With PBEsol on rescaled r2SCAN geometries, we obtain for a freestanding [100]-oriented nanowire, 0.76 nm in diameter, of ScAl intermetallic (space group #221) (periodic Al₄Sc₄ cell of 8 atoms, current parallel to the wire, at 300 K) (remark: not checked against measurements) a ballistic conductance (Fermi level shifted by -0.2 eV) of 1.81 G₀, a ballistic conductance (Fermi level shifted by -0.1 eV) of 3.25 G₀, a ballistic conductance (Fermi level shifted by +0.1 eV) of 3.50 G₀ and a ballistic conductance (Fermi level shifted by +0.2 eV) of 3.65 G₀.